Calculated properties

When SrBi2Ta2O9 (Cmc21) is measured, the band gap is 3.94 eV (photoconductivity). At the HSE level, Aurivillius-phase SrBi2Ta2O9 (Cmc2_1) shows a calculated E_gap of 3.78 eV.

At the HSE level, LaAcN2 (R-3m) shows a calculated E_gap of 0.62 eV.

At the r²SCAN level, CaMg4O5 (R-3m) shows a calculated E_gap of 4.85 eV.

According to r2SCANh, CuZnGeO4 (P4_122) has a calculated E_gap of 2.56 eV.

At the HSE level, ordered Hg0.25Zn0.75Te (I-42m) shows a calculated E_gap of 1.55 eV.

At the r2SCANh level, CuTiRuO6 (Cmmm) shows a calculated E_gap of 0.00 eV.

According to r2SCAN+rVV10, La5RhTe4 (R-3m) has a calculated E_gap of 0.00 eV.

According to r²SCAN, ordered W1.5Mo0.5N3 (P2_1) has a calculated E_gap of 0.00 eV.

At the HSE level, CsCu2VTe4 (Pma2) shows a calculated E_gap of 1.06 eV.

At the r2SCAN+U level, CrMoO4 (I4_1md) shows a calculated E_gap of 0.96 eV.

At the HSE level, Cs3Ca2F7 (I4/mmm) shows a calculated E_gap of 8.47 eV.

According to r²SCAN, K2Hf2O5 (C2/m) has a calculated E_gap of 4.20 eV.